[HSE06 on r2SCAN geometries] amorphous oxide with a metal composition of In:Ga:Zn = 4:1:1, Zn atom (bonded to 4 O; 3.06 Å from the defect) at interstitial H (charge -1; as a hydroxyl; nearest metals In at 2.4 Å, Zn at 2.6 Å, In at 2.8 Å, In at 2.8 Å and In at 3.1 Å) (remark: such values missed their lab check; a learned potential made the glass; metals trap two of the electrons, and in HSE06 such forms are almost never as stable as charge +1; includes a lasting rearrangement of the glass): quadrupole coupling C_Q of ⁶⁷Zn = 46.5 MHz
[ωB97X-D3(BJ)] the gas-phase ligand exchange Si(CH3)3(N(CH3)2) + SiH2Cl2 → SiCl(CH3)3 + SiH2ClN(CH3)2: reaction entropy at 298 K and 1 bar = -3.0 J/(mol K), zero-point contribution to the reaction enthalpy = 1.7 kJ/mol